Simulation summary

* ordered In0.75Ga0.25Sb in Cm, biaxial ε∥ = -1.5%, (001) plane: DFT-PBE maximum distance from Sb to its first-shell neighbors 2.893 Å, strain perpendicular to the (001) plane 1.302 %
* WMo2 in P-3m1: EAM (force field) lowest Γ-point phonon frequency excluding acoustic modes (imaginary reported as negative) 158.5 cm⁻¹
* Cs2Cu2TiSe4 in P42/mcm: DFT-PBEsol CBM effective mass 0.78 m_e
* NaLiNb2O6 in R3, +2.25% shear deformation between [0001] and [1-100]: DFT-PBE elastic strain energy 0.566 meV atom⁻¹, shearing stress 0.693 GPa
* cristobalite-type BPO4, cell parameters taken from BAsO4: revPBE computed band gap Eg 6.81 eV
* GeSi2 in P3m1, biaxial ε∥ = -2.4%, (11-20) plane: DFT-PBEsol elastic strain energy 14.73 meV atom⁻¹, average in-plane stress (tensile positive) -4.700 GPa
* TiSn3O8 in I-42m: DFT (LDA) cell volume per atom 10.6 Å3/atom
* Li5PS4Cl2 in Amm2: DFT-PBEsol cell volume per atom 18.0 Å3/atom
* La3TaO7 in Cmmm, biaxial ε∥ = +1%, (001) plane: MACE-MPA-0 (machine-learned potential) cell volume per atom 15.8 Å3/atom
* HfMoTi2O8 in C222: DFT (LDA) (remark: doubtful: it includes the strain energy of another functional's geometry) E_form -3.15 eV atom⁻¹
* WHf3O8 in C2/m: MACE-MPA-0 (machine-learned potential) cell volume per atom 12.7 Å3/atom
* Pt2Si in P-62m, +2.4% [0001] uniaxial strain: DFT (r2SCAN) mean strain normal to the load axis -0.838 %
* Au2ScGaSe4 in P-3m1: r²SCAN+D3(BJ) E_form -0.75 eV atom⁻¹
* fluorite-type NiSi2: WC electronic DOS in a window of about ±0.2 eV centered on the Fermi energy 0.295 states/eV per atom, average Fermi velocity 6.831 10⁵ m/s
* Zn5S2Se2Te in I-4m2: PBE+D3(BJ) cell volume per atom 22.5 Å3/atom
* CsCl-type NiTi: DFT (r2SCAN) electronic DOS in a window of about ±0.2 eV centered on the Fermi energy 1.272 states/eV per atom, average Fermi velocity 3.567 10⁵ m/s